{"formula": "PbSb2O6-type calcium metaantimonate", "sg": "P-31m, #162", "case": "Si substitutional on Sb", "xc": "r²SCAN with HSE06 band edges", "remark": "further charges may be stable", "unpaired electron number in the q = +1 state": 2, "unpaired electron number in the q = 0 state": 1, "unpaired electron number in the q = -1 state": 0.00}
{"formula": "half-Heusler YNiSb", "case": "O substitutional on Sb", "xc": "r²SCAN with HSE06 band edges", "unpaired electron number in the q = +1 state": 0.00, "unpaired electron number in the q = 0 state": 1}
{"formula": "magnesium scandium selenide spinel", "case": "Mg-on-Sc antisite", "xc": "r²SCAN with HSE06 band edges", "remark": "further charges may be stable", "unpaired electron number in the q = 0 state": 1, "unpaired electron number in the q = -1 state": 0.00}
{"formula": "Zn4V2O9", "sg": "P21, #4", "case": "O self-interstitial", "xc": "r²SCAN with HSE06 band edges", "unpaired electron number in the q = +1 state": 1, "unpaired electron number in the q = 0 state": 0.00, "unpaired electron number in the q = -1 state": 1, "unpaired electron number in the q = -2 state": 0.00}
{"formula": "K4GeSe4", "sg": "P-43n, #218", "case": "K self-interstitial", "xc": "r²SCAN+rVV10 with HSE06 band edges", "unpaired electron number in the q = +1 state": 0.00, "unpaired electron number in the q = 0 state": 1}
{"formula": "Mg2B24C", "sg": "P-4n2, #118", "case": "missing B atom, Wyck. 8i, x/a = 0.08, y/b = 0.33, z/c = 0.6", "xc": "r²SCAN with HSE06 band edges", "unpaired electron number in the q = +1 state": 0.00, "unpaired electron number in the q = 0 state": 1, "unpaired electron number in the q = -1 state": 0.00, "unpaired electron number in the q = -2 state": 1, "unpaired electron number in the q = -3 state": 0.00}
{"formula": "NaBa3TaO6", "sg": "R-3c, #167", "case": "missing Ta atom", "xc": "r²SCAN with HSE06 band edges", "remark": "further charges may be stable", "unpaired electron number in the q = -5 state": 0.00}
{"formula": "NaPbB5O9", "sg": "P21/c, #14", "case": "missing Pb atom", "xc": "r²SCAN with HSE06 band edges", "unpaired electron number in the q = -1 state": 1, "unpaired electron number in the q = -2 state": 0.00}
{"formula": "YP5", "sg": "P21/m", "case": "Si on P's site, site 4f at 0.38 0.59 0.05", "xc": "r²SCAN with HSE06 band edges", "unpaired electron number in the q = 0 state": 1, "unpaired electron number in the q = -1 state": 0.00}
{"formula": "h-boron nitride", "sg": "P63/mmc, #194", "case": "Zn interstitial", "xc": "r²SCAN+rVV10 with HSE06 band edges", "unpaired electron number in the q = +2 state": 0.00, "unpaired electron number in the q = +1 state": 1, "unpaired electron number in the q = 0 state": 0.00, "unpaired electron number in the q = -1 state": 1}
{"formula": "GeAs2O4", "sg": "P21/c, #14", "case": "missing Ge atom", "xc": "r²SCAN with HSE06 band edges", "remark": "further charges may be stable", "unpaired electron number in the q = 0 state": 0.00, "unpaired electron number in the q = -1 state": 1, "unpaired electron number in the q = -2 state": 0.00}
{"formula": "Bi4(P2Se6)3", "sg": "P-1, #2", "case": "As substitutional on Se, Wyck. 2i, x/a = 0.39, y/b = 0.83, z/c = 0.93", "xc": "r²SCAN+rVV10 with HSE06 band edges", "unpaired electron number in the q = +1 state": 0.00, "unpaired electron number in the q = 0 state": 1, "unpaired electron number in the q = -1 state": 0.00}